DFT results

Cr₂Na₃PaS₆ [C2/m, #12] by r²SCAN => calculated band gap with spin-orbit coupling 0.00 eV
Cu₅IrZn₆ [Cmmm, #65] by r²SCAN => calculated band gap with spin-orbit coupling 0.00 eV
La2PtP2 [P63/mmc] by HSE06 => calculated band gap with spin-orbit coupling 0.00 eV
Al₁₀CaIr₂ [Cmcm, #63] by r²SCAN => calculated band gap with spin-orbit coupling 0.00 eV
K₄Np₃O₁₂Tl [Im3̄m, #229] by r2SCAN+U => calculated band gap with spin-orbit coupling 0.00 eV
Au₃Ba₅Sr [P2/m, #10] by r²SCAN => calculated band gap with spin-orbit coupling 0.00 eV
Au₂Na₆O [Fm3̄m, #225] by r²SCAN => calculated band gap with spin-orbit coupling 0.00 eV
BiCo₂Sc₈ [C2/m, #12] by r²SCAN => calculated band gap with spin-orbit coupling 0.00 eV